orthorhombic Eu₂CrMnSb₄ (Imm2); DFT (PBE) (remark: doubtful); magnetic moment 0.06 μ_B/atom